Relaxed structures from a DFT study of As substituting for Si at the coincidence interface of tetragonal MoSi2(110) with Ru(0001)

They can include metastable forms and reference structures, such as a clean host or a free molecule. Learned potentials proposed many of the starting structures, and made any amorphous part.

A periodic cell (AsMo42Ru76Si83), relaxed in r2SCAN with the first 40 atoms held:
202
Lattice="11.2827 3.9183 0 2.2264 11.755 0 -0.1415 0.4858 22.0889" pbc="T T T"
Ru 4.517 6.763 18.339
Ru 7.718 11.385 18.328
Ru 2.118 11.882 18.348
Ru 8.414 4.146 18.404
Ru 5.794 4.339 18.433
Ru 3.049 4.601 18.406
Ru 10.044 6.391 18.44
Ru 10.327 11.201 18.42
Ru 9.198 13.716 18.431
Ru 4.152 2.087 18.53
Ru 1.459 2.294 18.458
Ru 1.868 7.049 18.457
Ru 11.603 8.72 18.48
Ru 8.821 8.961 18.473
Ru 7.291 6.722 18.571
Ru 6.128 9.218 18.63
Ru 3.401 9.275 18.559
Ru 4.854 11.588 18.589
Ru 11.992 13.379 18.613
Si 0.218 2.161 20.59
Si 4.746 4.825 20.564
Si 9.343 4.796 20.554
Si 2.537 6.048 20.6
Si 4.74 10 20.601
Si 9.266 10.03 20.606
Si 9.257 12.56 20.561
Mo 2.497 3.477 20.746
Mo 4.809 7.426 20.72
Si 2.464 8.647 20.668
Si 7.117 8.63 20.689
Mo 2.495 11.251 20.725
Mo 6.958 11.342 20.727
Mo 11.532 11.267 20.733
Si 4.717 12.712 20.682
Si 4.84 2.19 20.785
Mo 7.038 3.479 20.784
Si 7.064 5.976 20.786
Mo 9.29 7.379 20.767
Si 11.446 14.008 20.783
Si 11.501 8.676 20.881
Si 3.795 6.259 0.835
Si 6.019 10.17 0.841
Si 3.751 11.461 0.847
Si 8.261 11.471 0.841
Si 1.523 2.33 0.87
Si 6.065 2.342 0.898
Si 3.781 3.635 0.859
Si 8.307 3.632 0.866
Mo 1.535 4.947 0.882
Mo 6.034 4.948 0.887
Mo 10.565 4.934 0.889
Si 8.309 6.249 0.883
Si 1.507 7.547 0.862
Si 10.522 7.54 0.917
Si 6.034 7.557 0.862
Mo 3.776 8.853 0.867
Mo 8.278 8.873 0.87
Si 10.545 10.17 0.857
Mo 6.004 12.784 0.874
Mo 10.533 12.76 0.878
Si 12.808 14.082 0.874
Si 0.389 1.666 3.129
Mo 2.655 2.984 3.138
Mo 7.175 2.983 3.14
Si 4.919 4.296 3.136
Si 9.443 4.294 3.132
Si 2.643 5.591 3.138
Si 7.151 5.589 3.129
Mo 4.903 6.901 3.135
Mo 9.418 6.903 3.142
Si 2.656 8.213 3.118
Si 7.167 8.218 3.121
Si 11.693 8.216 3.137
Si 4.885 9.507 3.12
Si 9.402 9.512 3.123
Mo 2.636 10.816 3.136
Mo 7.148 10.822 3.132
Mo 11.669 10.818 3.134
Si 4.897 12.131 3.131
Si 9.413 12.129 3.129
Si 7.127 13.426 3.134
Si 11.649 13.42 3.123
Si 1.537 2.337 5.405
Si 6.056 2.342 5.401
Si 3.766 3.631 5.405
Si 8.292 3.632 5.394
Mo 1.519 4.943 5.391
Mo 6.035 4.946 5.393
Mo 10.556 4.942 5.394
Si 3.778 6.252 5.387
Si 8.304 6.251 5.396
Si 1.503 7.548 5.386
Si 6.009 7.545 5.387
Si 10.538 7.544 5.402
Mo 3.768 8.858 5.39
Mo 8.289 8.861 5.378
Si 6.034 10.179 5.394
Si 10.554 10.174 5.394
Si 3.751 11.469 5.393
Si 8.262 11.469 5.392
Mo 6.013 12.782 5.392
Mo 10.53 12.78 5.386
Si 12.804 14.091 5.391
Mo 7.171 3 7.645
Si 7.194 8.227 7.579
Si 4.892 9.525 7.649
Si 9.402 9.516 7.642
Mo 7.141 10.823 7.641
Mo 11.673 10.815 7.635
Si 7.124 13.436 7.649
Si 11.641 13.419 7.627
Si 0.405 1.674 7.684
Mo 2.647 2.993 7.657
Si 4.915 4.296 7.666
Si 9.446 4.289 7.682
Si 2.626 5.584 7.685
Si 7.167 5.582 7.658
Mo 4.893 6.899 7.659
Mo 9.423 6.89 7.656
Si 2.641 8.21 7.666
Si 11.671 8.204 7.659
Mo 2.643 10.816 7.651
Si 4.898 12.142 7.678
Si 9.399 12.13 7.657
As 6.057 7.568 9.823
Mo 8.292 8.884 9.841
Si 10.507 10.274 9.833
Mo 10.525 12.769 9.832
Si 8.344 13.986 9.831
Si 12.718 14.066 9.832
Mo 1.462 4.9 9.893
Mo 10.611 4.901 9.884
Mo 6.039 4.971 9.875
Si 10.444 7.626 9.93
Mo 3.778 8.858 9.865
Si 3.788 11.373 9.941
Mo 6.016 12.844 9.887
Si 1.541 2.329 10.018
Si 3.82 3.682 9.959
Si 3.674 6.248 10.029
Si 8.354 6.172 10.025
Si 6.062 10.25 10.047
Si 8.303 3.674 10.062
Si 1.525 7.517 10.057
Si 8.239 11.449 10.065
Ru 5.568 2.868 11.996
Ru 11.432 7.03 11.984
Ru 10.259 9.522 12.046
Ru 3.635 12.491 12.037
Ru 2.873 3.048 12.061
Ru 8.72 7.29 12.149
Ru 2.123 10.237 12.089
Ru 7.221 5.048 12.206
Ru 4.412 5.285 12.162
Ru 5.96 7.526 12.249
Ru 3.232 7.726 12.217
Ru 7.509 9.839 12.184
Ru 4.816 10.019 12.172
Ru 11.761 11.901 12.187
Ru 9.142 12.104 12.215
Ru 10.588 14.283 12.192
Ru 9.838 4.861 12.286
Ru 1.758 5.562 12.278
Ru 6.38 12.192 12.265
Ru 4.201 2.098 14.238
Ru 1.481 2.316 14.25
Ru 11.572 8.693 14.233
Ru 10.384 11.121 14.235
Ru 2.181 11.802 14.239
Ru 9.14 13.704 14.248
Ru 8.454 4.145 14.342
Ru 5.776 4.365 14.278
Ru 3.004 4.552 14.265
Ru 10.049 6.472 14.254
Ru 7.306 6.657 14.266
Ru 4.549 6.84 14.269
Ru 1.822 7.089 14.344
Ru 8.835 8.907 14.272
Ru 6.088 9.128 14.269
Ru 3.374 9.333 14.279
Ru 7.656 11.373 14.328
Ru 4.895 11.599 14.271
Ru 11.957 13.457 14.252
Ru 2.897 2.991 16.345
Ru 9.901 4.872 16.289
Ru 4.45 5.23 16.283
Ru 11.778 11.876 16.346
Ru 9.102 12.101 16.278
Ru 3.603 12.482 16.348
Ru 5.599 2.782 16.368
Ru 7.17 5.119 16.389
Ru 1.708 5.479 16.374
Ru 11.467 7.126 16.374
Ru 8.728 7.338 16.357
Ru 5.983 7.552 16.393
Ru 3.265 7.775 16.361
Ru 10.259 9.579 16.377
Ru 7.509 9.777 16.365
Ru 4.787 10.016 16.375
Ru 2.07 10.226 16.378
Ru 6.317 12.28 16.378
Ru 10.642 14.298 16.372

A periodic cell (AsMo42Ru76Si83), relaxed in r2SCAN with the first 40 atoms held:
202
Lattice="11.2827 3.9183 0 2.2264 11.755 0 -0.1415 0.4858 22.0889" pbc="T T T"
Ru 4.517 6.763 18.339
Ru 7.718 11.385 18.328
Ru 2.118 11.882 18.348
Ru 8.414 4.146 18.404
Ru 5.794 4.339 18.433
Ru 3.049 4.601 18.406
Ru 10.044 6.391 18.44
Ru 10.327 11.201 18.42
Ru 9.198 13.716 18.431
Ru 4.152 2.087 18.53
Ru 1.459 2.294 18.458
Ru 1.868 7.049 18.457
Ru 11.603 8.72 18.48
Ru 8.821 8.961 18.473
Ru 7.291 6.722 18.571
Ru 6.128 9.218 18.63
Ru 3.401 9.275 18.559
Ru 4.854 11.588 18.589
Ru 11.992 13.379 18.613
Si 0.218 2.161 20.59
Si 4.746 4.825 20.564
Si 9.343 4.796 20.554
Si 2.537 6.048 20.6
Si 4.74 10 20.601
Si 9.266 10.03 20.606
Si 9.257 12.56 20.561
Mo 2.497 3.477 20.746
Mo 4.809 7.426 20.72
Si 2.464 8.647 20.668
Si 7.117 8.63 20.689
Mo 2.495 11.251 20.725
Mo 6.958 11.342 20.727
Mo 11.532 11.267 20.733
Si 4.717 12.712 20.682
Si 4.84 2.19 20.785
Mo 7.038 3.479 20.784
Si 7.064 5.976 20.786
Mo 9.29 7.379 20.767
Si 11.446 14.008 20.783
Si 11.501 8.676 20.881
Si 3.798 6.261 0.836
Si 6.022 10.171 0.841
Si 3.754 11.463 0.846
Si 8.263 11.473 0.84
Si 1.527 2.333 0.87
Si 6.068 2.345 0.897
Si 3.784 3.638 0.859
Si 8.31 3.634 0.865
Mo 1.538 4.949 0.882
Mo 10.568 4.937 0.889
Mo 6.037 4.95 0.888
Si 8.312 6.251 0.883
Si 1.51 7.549 0.862
Si 10.525 7.542 0.917
Si 6.037 7.559 0.863
Mo 3.779 8.855 0.867
Mo 8.281 8.875 0.871
Si 10.548 10.172 0.858
Mo 6.008 12.786 0.874
Mo 10.536 12.761 0.878
Si 12.811 14.084 0.873
Si 0.396 1.671 3.127
Mo 2.661 2.989 3.137
Mo 7.181 2.986 3.139
Si 4.925 4.301 3.138
Si 9.449 4.298 3.131
Si 2.649 5.595 3.138
Si 7.157 5.593 3.129
Mo 4.909 6.905 3.136
Mo 9.425 6.907 3.143
Si 2.663 8.216 3.119
Si 7.173 8.222 3.123
Si 11.699 8.22 3.138
Si 4.892 9.51 3.119
Si 9.407 9.515 3.127
Mo 2.643 10.82 3.134
Mo 7.154 10.826 3.131
Mo 11.675 10.822 3.135
Si 4.904 12.136 3.13
Si 9.417 12.132 3.125
Si 7.134 13.431 3.132
Si 11.654 13.424 3.121
Si 1.547 2.345 5.403
Si 6.065 2.348 5.401
Si 3.775 3.638 5.405
Si 8.299 3.64 5.391
Mo 1.528 4.95 5.394
Mo 10.567 4.945 5.393
Mo 6.046 4.95 5.393
Si 3.79 6.259 5.389
Si 8.311 6.258 5.398
Si 1.512 7.552 5.387
Si 6.02 7.553 5.389
Si 10.546 7.55 5.403
Mo 3.776 8.868 5.39
Mo 8.295 8.865 5.383
Si 6.043 10.183 5.394
Si 10.562 10.179 5.397
Si 3.764 11.475 5.387
Si 8.27 11.473 5.393
Mo 6.023 12.789 5.389
Mo 10.537 12.784 5.381
Si 12.817 14.099 5.385
Mo 7.188 3.009 7.648
Mo 4.901 6.906 7.648
Si 7.194 8.23 7.611
Si 9.409 9.521 7.645
Mo 7.152 10.835 7.636
Mo 11.684 10.825 7.644
Si 7.139 13.446 7.65
Si 11.636 13.419 7.583
Si 0.416 1.685 7.681
Mo 2.659 2.996 7.657
Si 4.926 4.303 7.667
Si 9.447 4.311 7.671
Si 2.64 5.588 7.692
Si 7.169 5.601 7.669
Mo 9.438 6.899 7.653
Si 2.659 8.206 7.661
Si 11.683 8.212 7.661
Si 4.912 9.52 7.658
Mo 2.659 10.823 7.657
Si 9.407 12.135 7.663
Si 4.918 12.151 7.663
Si 6.083 7.578 9.747
Mo 8.292 8.88 9.845
Si 10.51 10.284 9.848
Mo 10.541 12.776 9.837
Si 8.369 13.996 9.836
Mo 1.488 4.896 9.894
Mo 10.609 4.922 9.871
Mo 6.038 4.993 9.882
Si 10.458 7.642 9.919
Mo 3.795 8.861 9.871
Si 3.892 11.417 9.912
Mo 6.041 12.85 9.887
As 12.756 14.09 9.869
Si 1.551 2.329 10.021
Si 3.829 3.687 9.961
Si 8.31 6.232 10.016
Si 3.768 6.287 10.019
Si 8.275 3.731 10.093
Si 1.554 7.446 10.083
Si 6.084 10.167 10.053
Si 8.234 11.454 10.055
Ru 5.556 2.858 11.994
Ru 11.42 7.016 11.969
Ru 3.609 12.47 12.021
Ru 2.864 3.047 12.062
Ru 5.941 7.518 12.145
Ru 10.254 9.52 12.057
Ru 7.214 5.045 12.212
Ru 4.402 5.27 12.162
Ru 8.721 7.285 12.155
Ru 3.222 7.717 12.214
Ru 7.509 9.844 12.186
Ru 4.802 10.025 12.17
Ru 2.095 10.218 12.192
Ru 11.755 11.896 12.193
Ru 9.136 12.096 12.211
Ru 10.57 14.281 12.201
Ru 9.844 4.852 12.283
Ru 1.745 5.553 12.284
Ru 6.373 12.188 12.266
Ru 4.195 2.094 14.239
Ru 7.291 6.665 14.249
Ru 11.564 8.687 14.236
Ru 6.085 9.114 14.249
Ru 10.379 11.119 14.24
Ru 1.478 2.31 14.25
Ru 8.449 4.144 14.343
Ru 5.772 4.36 14.277
Ru 2.998 4.549 14.266
Ru 10.047 6.464 14.254
Ru 4.558 6.84 14.251
Ru 1.818 7.082 14.344
Ru 8.83 8.904 14.273
Ru 3.382 9.321 14.286
Ru 7.649 11.372 14.327
Ru 4.891 11.596 14.272
Ru 2.179 11.805 14.253
Ru 11.936 13.448 14.271
Ru 9.131 13.697 14.252
Ru 2.894 2.99 16.346
Ru 9.895 4.872 16.293
Ru 4.449 5.234 16.279
Ru 11.775 11.87 16.349
Ru 9.098 12.097 16.28
Ru 5.594 2.781 16.369
Ru 7.166 5.121 16.385
Ru 1.706 5.477 16.376
Ru 11.464 7.123 16.373
Ru 8.722 7.335 16.354
Ru 5.981 7.55 16.388
Ru 3.268 7.767 16.359
Ru 10.255 9.576 16.378
Ru 7.504 9.773 16.363
Ru 4.791 10.01 16.371
Ru 2.068 10.222 16.382
Ru 6.314 12.278 16.381
Ru 3.602 12.481 16.351
Ru 10.635 14.298 16.376

A periodic cell (AsMo42Ru76Si83), relaxed in r2SCAN with the first 40 atoms held:
202
Lattice="11.2827 3.9183 0 2.2264 11.755 0 -0.1415 0.4858 22.0889" pbc="T T T"
Ru 4.517 6.763 18.339
Ru 7.718 11.385 18.328
Ru 2.118 11.882 18.348
Ru 8.414 4.146 18.404
Ru 5.794 4.339 18.433
Ru 3.049 4.601 18.406
Ru 10.044 6.391 18.44
Ru 10.327 11.201 18.42
Ru 9.198 13.716 18.431
Ru 4.152 2.087 18.53
Ru 1.459 2.294 18.458
Ru 1.868 7.049 18.457
Ru 11.603 8.72 18.48
Ru 8.821 8.961 18.473
Ru 7.291 6.722 18.571
Ru 6.128 9.218 18.63
Ru 3.401 9.275 18.559
Ru 4.854 11.588 18.589
Ru 11.992 13.379 18.613
Si 0.218 2.161 20.59
Si 4.746 4.825 20.564
Si 9.343 4.796 20.554
Si 2.537 6.048 20.6
Si 4.74 10 20.601
Si 9.266 10.03 20.606
Si 9.257 12.56 20.561
Mo 2.497 3.477 20.746
Mo 4.809 7.426 20.72
Si 2.464 8.647 20.668
Si 7.117 8.63 20.689
Mo 2.495 11.251 20.725
Mo 6.958 11.342 20.727
Mo 11.532 11.267 20.733
Si 4.717 12.712 20.682
Si 4.84 2.19 20.785
Mo 7.038 3.479 20.784
Si 7.064 5.976 20.786
Mo 9.29 7.379 20.767
Si 11.446 14.008 20.783
Si 11.501 8.676 20.881
Si 3.796 6.261 0.836
Si 6.02 10.171 0.841
Si 3.752 11.462 0.846
Si 8.261 11.472 0.841
Si 1.525 2.332 0.868
Si 6.064 2.343 0.893
Si 3.781 3.637 0.858
Si 8.308 3.633 0.864
Mo 1.535 4.949 0.883
Mo 6.035 4.95 0.888
Mo 10.566 4.936 0.89
Si 8.31 6.251 0.881
Si 1.508 7.548 0.862
Si 10.523 7.542 0.916
Si 6.034 7.558 0.862
Mo 3.776 8.854 0.869
Mo 8.279 8.874 0.873
Si 10.546 10.172 0.858
Mo 6.004 12.785 0.875
Mo 10.533 12.761 0.88
Si 12.809 14.083 0.873
Si 0.394 1.67 3.124
Mo 2.657 2.987 3.138
Mo 7.173 2.983 3.134
Si 4.919 4.299 3.136
Si 9.448 4.298 3.125
Si 2.643 5.594 3.138
Si 7.151 5.593 3.125
Mo 4.905 6.904 3.137
Mo 9.422 6.905 3.144
Si 2.659 8.215 3.12
Si 7.169 8.223 3.123
Si 11.695 8.22 3.138
Si 4.886 9.509 3.122
Si 9.403 9.514 3.128
Mo 2.637 10.821 3.137
Mo 7.149 10.825 3.134
Mo 11.67 10.821 3.138
Si 4.899 12.133 3.131
Si 9.413 12.131 3.129
Si 7.128 13.428 3.133
Si 11.65 13.421 3.121
Si 8.275 3.627 5.339
Si 1.543 2.343 5.401
Si 6.055 2.344 5.406
Si 3.768 3.636 5.406
Mo 1.521 4.946 5.394
Mo 10.556 4.942 5.398
Mo 6.041 4.95 5.393
Si 3.781 6.257 5.39
Si 8.3 6.266 5.389
Si 1.506 7.547 5.39
Si 10.539 7.549 5.405
Si 6.012 7.554 5.389
Mo 3.769 8.864 5.394
Mo 8.289 8.864 5.386
Si 6.035 10.183 5.399
Si 10.555 10.177 5.399
Si 3.755 11.47 5.395
Si 8.263 11.472 5.395
Mo 6.014 12.786 5.392
Mo 10.534 12.786 5.39
Si 12.812 14.085 5.385
Mo 7.167 3.003 7.637
Mo 4.886 6.906 7.65
Si 7.186 8.235 7.617
Mo 7.145 10.833 7.639
Mo 11.673 10.813 7.642
Si 11.651 13.369 7.636
Si 0.46 1.709 7.696
Mo 2.658 3 7.662
Si 4.919 4.298 7.668
As 9.445 4.3 7.683
Si 2.632 5.59 7.697
Si 7.117 5.633 7.668
Mo 9.429 6.894 7.653
Si 2.647 8.213 7.673
Si 11.675 8.215 7.667
Si 4.906 9.517 7.664
Si 9.4 9.524 7.65
Mo 2.646 10.822 7.657
Si 4.909 12.139 7.682
Si 9.396 12.138 7.665
Si 7.129 13.441 7.653
Si 6.065 7.58 9.752
Mo 8.28 8.878 9.848
Si 10.506 10.285 9.847
Mo 10.528 12.782 9.836
Si 8.347 14.006 9.825
Mo 1.476 4.907 9.898
Mo 10.603 4.913 9.878
Mo 6.041 4.981 9.881
Si 10.446 7.631 9.934
Mo 3.785 8.859 9.874
Si 3.801 11.377 9.944
Mo 6.02 12.839 9.891
Si 12.73 14.058 9.855
Si 1.548 2.332 10.034
Si 3.821 3.688 9.963
Si 8.291 6.229 10.037
Si 3.75 6.286 10.028
Si 6.065 10.177 10.045
Si 1.542 7.505 10.065
Si 8.222 11.456 10.069
Si 8.297 3.698 10.156
Ru 5.571 2.858 12.003
Ru 11.429 7.025 11.986
Ru 3.633 12.485 12.037
Ru 2.878 3.045 12.063
Ru 10.267 9.518 12.051
Ru 2.122 10.232 12.11
Ru 7.223 5.046 12.213
Ru 4.412 5.272 12.163
Ru 8.732 7.287 12.157
Ru 5.955 7.519 12.151
Ru 3.228 7.722 12.217
Ru 7.514 9.845 12.186
Ru 4.814 10.026 12.171
Ru 11.766 11.899 12.188
Ru 9.141 12.097 12.218
Ru 10.588 14.268 12.222
Ru 9.846 4.854 12.286
Ru 1.756 5.558 12.284
Ru 6.383 12.193 12.269
Ru 4.203 2.097 14.243
Ru 11.573 8.689 14.236
Ru 10.389 11.118 14.238
Ru 2.184 11.799 14.245
Ru 1.483 2.312 14.253
Ru 8.455 4.143 14.344
Ru 5.776 4.362 14.28
Ru 3.004 4.55 14.266
Ru 10.051 6.466 14.258
Ru 7.299 6.665 14.252
Ru 4.565 6.842 14.25
Ru 1.824 7.084 14.344
Ru 8.836 8.906 14.273
Ru 6.091 9.115 14.251
Ru 3.379 9.329 14.282
Ru 7.655 11.37 14.33
Ru 4.897 11.598 14.273
Ru 11.962 13.452 14.264
Ru 9.136 13.696 14.257
Ru 2.898 2.99 16.347
Ru 9.901 4.87 16.292
Ru 4.451 5.235 16.28
Ru 11.78 11.872 16.349
Ru 9.103 12.096 16.28
Ru 5.598 2.782 16.371
Ru 7.169 5.122 16.387
Ru 1.709 5.478 16.376
Ru 11.467 7.125 16.375
Ru 8.724 7.336 16.355
Ru 5.985 7.551 16.388
Ru 3.271 7.77 16.358
Ru 10.259 9.578 16.378
Ru 7.506 9.773 16.364
Ru 4.793 10.011 16.371
Ru 2.074 10.224 16.381
Ru 6.317 12.279 16.38
Ru 3.604 12.48 16.35
Ru 10.643 14.296 16.375

A periodic cell (AsMo42Ru76Si83), relaxed in r2SCAN with the first 40 atoms held:
202
Lattice="11.2827 3.9183 0 2.2264 11.755 0 -0.1415 0.4858 22.0889" pbc="T T T"
Ru 4.517 6.763 18.339
Ru 7.718 11.385 18.328
Ru 2.118 11.882 18.348
Ru 8.414 4.146 18.404
Ru 5.794 4.339 18.433
Ru 3.049 4.601 18.406
Ru 10.044 6.391 18.44
Ru 10.327 11.201 18.42
Ru 9.198 13.716 18.431
Ru 4.152 2.087 18.53
Ru 1.459 2.294 18.458
Ru 1.868 7.049 18.457
Ru 11.603 8.72 18.48
Ru 8.821 8.961 18.473
Ru 7.291 6.722 18.571
Ru 6.128 9.218 18.63
Ru 3.401 9.275 18.559
Ru 4.854 11.588 18.589
Ru 11.992 13.379 18.613
Si 0.218 2.161 20.59
Si 4.746 4.825 20.564
Si 9.343 4.796 20.554
Si 2.537 6.048 20.6
Si 4.74 10 20.601
Si 9.266 10.03 20.606
Si 9.257 12.56 20.561
Mo 2.497 3.477 20.746
Mo 4.809 7.426 20.72
Si 2.464 8.647 20.668
Si 7.117 8.63 20.689
Mo 2.495 11.251 20.725
Mo 6.958 11.342 20.727
Mo 11.532 11.267 20.733
Si 4.717 12.712 20.682
Si 4.84 2.19 20.785
Mo 7.038 3.479 20.784
Si 7.064 5.976 20.786
Mo 9.29 7.379 20.767
Si 11.446 14.008 20.783
Si 11.501 8.676 20.881
Si 3.795 6.259 0.836
Si 6.017 10.167 0.836
Si 3.75 11.46 0.846
Si 8.26 11.47 0.839
Si 1.523 2.33 0.87
Si 6.065 2.342 0.897
Si 3.78 3.635 0.859
Si 8.308 3.632 0.865
Mo 1.534 4.947 0.884
Mo 6.034 4.947 0.889
Mo 10.564 4.934 0.891
Si 8.309 6.248 0.883
Si 1.507 7.546 0.861
Si 10.522 7.539 0.917
Si 6.033 7.555 0.863
Mo 3.775 8.852 0.868
Mo 8.278 8.872 0.872
Si 10.546 10.169 0.857
Mo 6.004 12.783 0.875
Mo 10.533 12.759 0.88
Si 12.809 14.082 0.873
Si 0.389 1.664 3.13
Mo 2.655 2.982 3.14
Mo 7.177 2.979 3.141
Si 4.919 4.297 3.138
Si 9.443 4.293 3.132
Si 2.642 5.589 3.139
Si 7.151 5.587 3.13
Mo 4.903 6.9 3.136
Mo 9.418 6.902 3.146
Si 2.657 8.211 3.119
Si 7.166 8.216 3.121
Si 11.694 8.214 3.138
Si 4.884 9.505 3.12
Si 9.401 9.508 3.124
Mo 2.636 10.815 3.137
Mo 7.144 10.818 3.127
Mo 11.668 10.819 3.137
Si 4.895 12.129 3.13
Si 9.416 12.13 3.123
Si 7.125 13.426 3.13
Si 11.651 13.421 3.119
Si 8.241 11.455 5.338
Si 1.536 2.335 5.406
Si 6.05 2.351 5.394
Si 3.764 3.632 5.406
Si 8.291 3.632 5.397
Mo 1.519 4.941 5.395
Mo 6.037 4.944 5.394
Mo 10.557 4.937 5.396
Si 8.303 6.248 5.4
Si 3.781 6.252 5.391
Si 1.504 7.544 5.39
Si 6.011 7.545 5.39
Si 10.538 7.538 5.404
Mo 3.766 8.857 5.391
Mo 8.288 8.859 5.387
Si 6.028 10.174 5.402
Si 10.56 10.161 5.389
Si 3.752 11.467 5.396
Mo 6.015 12.782 5.394
Mo 10.526 12.776 5.394
Si 12.808 14.091 5.387
Mo 7.171 3 7.648
Mo 4.891 6.894 7.65
Si 7.177 8.221 7.615
Si 9.408 9.455 7.65
Mo 7.131 10.819 7.632
Mo 11.67 10.812 7.639
Si 11.691 13.445 7.635
Si 0.404 1.672 7.689
Mo 2.641 2.993 7.66
Si 4.916 4.302 7.668
Si 9.445 4.292 7.688
Si 2.632 5.582 7.695
Si 7.161 5.593 7.673
Mo 9.427 6.882 7.656
Si 2.649 8.202 7.671
Si 11.674 8.202 7.667
Si 4.901 9.512 7.662
Mo 2.649 10.815 7.657
Si 4.899 12.132 7.682
As 9.396 12.126 7.66
Si 7.081 13.47 7.658
Si 6.067 7.564 9.751
Mo 8.278 8.874 9.847
Mo 10.527 12.767 9.827
Mo 1.473 4.902 9.896
Mo 10.603 4.906 9.889
Mo 6.035 4.973 9.884
Si 10.446 7.614 9.934
Mo 3.782 8.848 9.874
Si 10.509 10.268 9.857
Si 3.79 11.369 9.943
Mo 6.014 12.83 9.889
Si 8.344 14 9.856
Si 12.723 14.059 9.851
Si 1.539 2.328 10.024
Si 3.816 3.683 9.959
Si 8.298 6.216 10.024
Si 3.747 6.278 10.028
Si 6.052 10.155 10.029
Si 8.309 3.694 10.07
Si 1.543 7.497 10.067
Si 8.178 11.431 10.166
Ru 5.573 2.863 12.023
Ru 11.434 7.032 11.992
Ru 3.645 12.492 12.031
Ru 2.878 3.047 12.059
Ru 10.266 9.52 12.06
Ru 2.123 10.238 12.101
Ru 7.228 5.045 12.208
Ru 4.412 5.276 12.166
Ru 8.732 7.288 12.153
Ru 5.955 7.524 12.152
Ru 3.231 7.725 12.219
Ru 7.513 9.842 12.192
Ru 4.818 10.03 12.165
Ru 11.765 11.902 12.184
Ru 9.155 12.108 12.236
Ru 10.588 14.286 12.188
Ru 9.843 4.859 12.289
Ru 1.758 5.561 12.282
Ru 6.385 12.199 12.273
Ru 4.203 2.1 14.245
Ru 7.299 6.666 14.249
Ru 11.575 8.691 14.238
Ru 10.395 11.119 14.243
Ru 2.185 11.802 14.243
Ru 1.484 2.314 14.253
Ru 8.457 4.146 14.343
Ru 5.779 4.369 14.28
Ru 3.004 4.553 14.266
Ru 10.052 6.47 14.258
Ru 4.566 6.845 14.251
Ru 1.825 7.088 14.343
Ru 8.836 8.906 14.274
Ru 6.088 9.117 14.254
Ru 3.378 9.333 14.278
Ru 7.658 11.373 14.331
Ru 4.898 11.599 14.272
Ru 11.957 13.459 14.254
Ru 9.145 13.708 14.256
Ru 2.898 2.992 16.347
Ru 9.902 4.872 16.292
Ru 4.452 5.236 16.28
Ru 11.782 11.877 16.348
Ru 9.105 12.1 16.28
Ru 3.605 12.481 16.35
Ru 5.6 2.784 16.371
Ru 7.17 5.123 16.387
Ru 1.71 5.48 16.376
Ru 11.468 7.126 16.376
Ru 8.725 7.338 16.355
Ru 5.985 7.551 16.388
Ru 3.271 7.772 16.357
Ru 10.26 9.578 16.38
Ru 7.506 9.774 16.364
Ru 4.792 10.013 16.371
Ru 2.072 10.225 16.378
Ru 6.317 12.28 16.38
Ru 10.645 14.298 16.375
